First-principles data

zirconium monosulfide in P4/nmm by LDA → mean density of states in a window of roughly ±0.4 eV centred on E_F 0.630 states/eV per atom